First-principles data

1. NaNb3O8 in Pmmn, No. 59, substitutional N on the O site (site 4 of 5), 1 out of 32: r²SCAN net spin moment of the cell 1 μB, largest spin moment on one atom 0.695 μB
2. SrCaAg2As2(11-20) slab in P-3m1, No. 164, t_film = 4.5 Å: HISS ionization energy 3.96 eV
3. Zr5MnSb2(101) slab in I4/mcm, No. 140, t_film = 12.2 Å: PBEsol surface energy 1.68 J/m²
4. Mg3RhPt2In3 in P-62m, No. 189: r²SCAN (remark: doubtful: it includes the strain energy of another functional's geometry) formation energy -0.58 eV per atom
5. Zr2GaN in R3m, (11-20) surface, 4.8 Å film: r²SCAN surface energy 1.79 J/m²
6. 8H-ZnS in P63mc, No. 186: GLLB-SC theoretical widest gap near the Fermi level 3.552 eV, theoretical gap between filled and empty levels 3.552 eV; vs experimental value: band gap = 3.83 eV (8H)
7. CaCuPtO4 in Imma, No. 74: WC largest spin moment on one atom 0.556 μB
8. Pd5Au7, (100) film, ~13 Å thick ({10-12} of the parent hexagonal lattice), outermost Au replaced by Cd: r²SCAN theoretical band gap 0.00 eV
9. NaLi3H4Se4 in P2, No. 3: PET-OMAD-S (machine-learned potential) formation energy -0.62 eV per atom
10. Te2As2Se in R-3m, No. 166, sheet, 2-layer: rVV10 electron affinity 4.52 eV
11. Sr2GeNAs(010) slab in P21/m, No. 11, t_film = 3.9 Å: LDA electron affinity 2.75 eV
12. ScRu2Bi(110) slab in Fm-3m, No. 225, t_film = 6.8 Å: PBEsol density of states within about 0.2 eV of the Fermi level 0.962 states/eV per atom
13. SrMnTeO6(11-20) slab in P312, No. 149, t_film = 5.1 Å: HSE06 mean distance to the nearest neighbour 1.860 Å, distance between the film's outermost nuclei 4.685 Å, shortest distance between two atoms 1.644 Å
14. Th4PNAs2O2 in Pm: PBEsol density 9.086 g/cm³, mean distance to the nearest neighbour 2.530 Å, lattice constant a 6.911 Å, lattice constant b 4.175 Å, lattice constant c 7.315 Å, β of the conventional cell 90.06 °
15. Cd2ZnS3 in P63mc, No. 186: HSE12 theoretical band gap 2.71 eV
16. CoNi2InSb in P-6m2, No. 187, substitutional Sn on the In site, 1 out of 6: HSE06 spin polarisation near the Fermi level -29.34 %, largest spin moment on one atom 1.557 μB